DFT results

## Cu in Fm-3m, cleavage through a sheet of La on Cu sites in the (100) plane, 3.92 La per nm² or 1 per 4 primitive cells of the plane, neutral cell, cut between atomic planes 1.79 Å apart
PBEsol on rescaled r2SCAN geometries results
remark: the same calculation in r2SCAN missed its lab check
change in the relaxed work of separation per La atom (its segregation energy from the crystal to the new surface, negative if it embrittles): -3.21 eV
relative change in the relaxed work of separation (from the pure crystal's): -55.6 %